First-principles data

Task: estimate the r²SCAN+rVV10 result for GeInSbS4 (R3m, rhombohedral) (remark: doubtful: the gap is so narrow that the bands may be inverted).
Answer: conduction-band effective mass 0.21 m_e

Task: estimate the PBE+D3(BJ) result for W2Mo2SSe7 (P3m1, trigonal) (-1.5% biaxial strain in the (0001) plane).
Answer: conduction-band effective mass 0.50 m_e

Task: estimate the GFN1-xTB (tight binding) result for HfSi2N4 (R3m, rhombohedral) (-3% biaxial strain in the (11-20) plane).
Answer: conduction-band effective mass 2.47 m_e

Q: What does GGA-PBE give for Sn3S4Se2 (P-3m1, trigonal)?
A: The conduction-band effective mass is 0.35 m_e.

Task: estimate the GGA-PBE result for α-dilithium oxide.
Answer: conduction-band effective mass 0.53 m_e

Q: What does GGA-PBEsol give for ordered Ga0.5Al0.5P (P-4m2, tetragonal) (remark: doubtful)?
A: The conduction-band effective mass is 0.41 m_e.

Task: estimate the LDA result for cubic NaTaO3 (Pm-3m) (+4.5% shear strain between [110] and [001]).
Answer: conduction-band effective mass 0.41 m_e

Task: estimate the GGA-PBEsol result for KLiTe (P4/nmm, tetragonal) (+3% biaxial strain in the (001) plane).
Answer: conduction-band effective mass 0.24 m_e